Calculated properties

ωB97M-V/SMD//B3LYP-D4 with no outer waters gives [Au(C10H13N2O8)(OH)]⁻(aq) (distorted square pyramidal, singlet, ligand bound by 2 amine N and 2 carboxyl O, protonated at carboxyl O; ligand, in any protonation state: ethylenediaminetetraacetate) a lowest Au–O(carboxyl) Wiberg bond index of 0.38, a highest Au–O(carboxyl) Wiberg bond order of 0.41, a greatest Au–amino N bond order (Wiberg) to the ligand of 0.40 and a Wiberg index for the gold–hydroxide bond of 0.44.